{"formula": "orthorhombic PtPdSi2", "sg": "Pmn2_1, no. 31", "case": "(100) facet, film thickness 3.5 Å", "xc": "DFT (PBEsol)", "mean distance to the nearest neighbour [Å]": 2.407, "distance between the film's outermost nuclei [Å]": 2.546, "shortest distance between two atoms [Å]": 2.407}
{"formula": "orthorhombic Hf2ZrC3", "sg": "Immm, no. 71", "case": "(001) facet, film thickness 9.8 Å", "xc": "DFT-LDA", "mean distance to the nearest neighbour [Å]": 2.204, "distance between the film's outermost nuclei [Å]": 7.992, "shortest distance between two atoms [Å]": 2.149}
{"formula": "orthorhombic TaMo", "sg": "Cmmm, no. 65", "case": "(010) facet, film thickness 14.0 Å", "xc": "DFT (PBE)", "mean distance to the nearest neighbour [Å]": 2.748, "distance between the film's outermost nuclei [Å]": 11.64, "shortest distance between two atoms [Å]": 2.712}
{"formula": "orthorhombic AgNO2", "sg": "Imm2, no. 44", "case": "free-standing 2D crystal, layer count 3", "xc": "r2SCAN+D3(BJ)", "mean distance to the nearest neighbour [Å]": 1.478, "height between the outermost atoms [Å]": 8.870, "mean spacing of the layers [Å]": 3.325}
{"formula": "orthorhombic Sn3ZnO4", "sg": "Pmm2, no. 25", "case": "free-standing 2D crystal, 1 monolayer", "xc": "r2SCAN+D3(BJ)", "mean distance to the nearest neighbour [Å]": 2.083, "height between the outermost atoms [Å]": 2.381, "lattice constant a [Å]": 3.979, "lattice constant b [Å]": 7.280}
{"formula": "NiAs-type PtPb", "case": "(11-20) facet, film thickness 6.5 Å", "xc": "DFT (PBEsol)", "mean distance to the nearest neighbour [Å]": 2.747, "distance between the film's outermost nuclei [Å]": 4.280, "shortest distance between two atoms [Å]": 2.734}
{"formula": "C40 TaGe2", "case": "(0001) facet, film thickness 6.7 Å", "xc": "DFT (PBEsol)", "mean distance to the nearest neighbour [Å]": 2.648, "distance between the film's outermost nuclei [Å]": 4.808, "shortest distance between two atoms [Å]": 2.566}
{"formula": "orthorhombic InGaAlAs3", "sg": "Imm2, no. 44", "case": "(010) facet, film thickness 8.3 Å", "xc": "DFT (PBE)", "mean distance to the nearest neighbour [Å]": 2.508, "distance between the film's outermost nuclei [Å]": 6.870, "shortest distance between two atoms [Å]": 2.448}
{"formula": "trigonal PtCrSb2", "sg": "P-3m1, no. 164", "case": "(10-10) facet, film thickness 3.6 Å", "xc": "DFT (PBEsol)", "mean distance to the nearest neighbour [Å]": 2.657, "distance between the film's outermost nuclei [Å]": 2.091, "shortest distance between two atoms [Å]": 2.635}
{"formula": "monoclinic HfTiSe2Te2", "sg": "P2/m, no. 10", "case": "free-standing 2D crystal, layer count 2", "xc": "PBE+D3(BJ)", "mean distance to the nearest neighbour [Å]": 2.659, "height between the outermost atoms [Å]": 10.12, "mean spacing of the layers [Å]": 6.365}
{"formula": "Mg3CuCl8", "sg": "P2/m", "case": "sheet, 1 layer", "xc": "PBE+D3(BJ)", "mean distance to the nearest neighbour [Å]": 2.457, "height between the outermost atoms [Å]": 2.807, "lattice constant a [Å]": 6.170, "lattice constant b [Å]": 7.196}
{"formula": "CdI2-type HfS2", "case": "free-standing 2D crystal, layer count 5", "xc": "PBE+D3(BJ)", "mean distance to the nearest neighbour [Å]": 2.537, "height between the outermost atoms [Å]": 25.93, "mean spacing of the layers [Å]": 5.755}
{"formula": "karrooite (MgTi2O5)", "case": "(001) facet, film thickness 15.0 Å", "xc": "DFT (PBEsol)", "mean distance to the nearest neighbour [Å]": 1.857, "distance between the film's outermost nuclei [Å]": 13.96, "shortest distance between two atoms [Å]": 1.679}
{"formula": "WNb", "sg": "Cmmm", "case": "(010) surface, 4.6 Å film", "xc": "DFT (PBE)", "mean distance to the nearest neighbour [Å]": 2.684, "distance between the film's outermost nuclei [Å]": 2.299, "shortest distance between two atoms [Å]": 2.557}
{"formula": "rhombohedral HfNbCN", "sg": "R3m, no. 160", "case": "(11-20) facet, film thickness 7.9 Å", "xc": "DFT-LDA", "mean distance to the nearest neighbour [Å]": 2.104, "distance between the film's outermost nuclei [Å]": 6.292, "shortest distance between two atoms [Å]": 2.053}
{"formula": "ZrLiSiAs", "sg": "P4/nmm", "case": "(100) surface, 3.6 Å film", "xc": "DFT (PBEsol)", "mean distance to the nearest neighbour [Å]": 2.493, "distance between the film's outermost nuclei [Å]": 2.829, "shortest distance between two atoms [Å]": 2.443}
{"formula": "rock-salt ZrN", "sg": "Fm-3m", "case": "(110) surface, 8.0 Å film", "xc": "DFT-LDA", "mean distance to the nearest neighbour [Å]": 2.166, "distance between the film's outermost nuclei [Å]": 6.225, "shortest distance between two atoms [Å]": 2.138}
{"formula": "eta2-AlCu", "sg": "C2/m", "case": "(100) surface, 10.8 Å film", "xc": "DFT (PBEsol)", "mean distance to the nearest neighbour [Å]": 2.443, "distance between the film's outermost nuclei [Å]": 9.570, "shortest distance between two atoms [Å]": 2.320}
{"formula": "MoSSe", "sg": "P-3m1", "case": "sheet, 4 layers", "xc": "PBE+D3(BJ)", "mean distance to the nearest neighbour [Å]": 2.445, "height between the outermost atoms [Å]": 21.83, "mean spacing of the layers [Å]": 6.175}
{"formula": "trigonal InGaO2", "sg": "P3m1, no. 156", "case": "free-standing 2D crystal, layer count 4", "xc": "PBE+D3(BJ)", "mean distance to the nearest neighbour [Å]": 1.983, "height between the outermost atoms [Å]": 25.61, "mean spacing of the layers [Å]": 7.253}
{"formula": "CsNC", "sg": "Amm2", "case": "(010) surface, 14.4 Å film", "xc": "r2SCAN meta-GGA", "mean distance to the nearest neighbour [Å]": 1.868, "distance between the film's outermost nuclei [Å]": 11.76, "shortest distance between two atoms [Å]": 1.170}
{"formula": "fcc Ir", "sg": "Fm-3m", "case": "(111) surface, 8.9 Å film", "xc": "DFT (PBE)", "mean distance to the nearest neighbour [Å]": 2.704, "distance between the film's outermost nuclei [Å]": 6.596, "shortest distance between two atoms [Å]": 2.704}
{"formula": "orthorhombic TiWGe2Si2", "sg": "F222, no. 22", "case": "(110) facet, film thickness 4.1 Å", "xc": "DFT (PBEsol)", "mean distance to the nearest neighbour [Å]": 2.469, "distance between the film's outermost nuclei [Å]": 3.356, "shortest distance between two atoms [Å]": 2.428}
{"formula": "InGaS3", "sg": "Cm", "case": "(010) surface, 3.8 Å film", "xc": "DFT (PBE)", "mean distance to the nearest neighbour [Å]": 2.298, "distance between the film's outermost nuclei [Å]": 3.635, "shortest distance between two atoms [Å]": 2.219}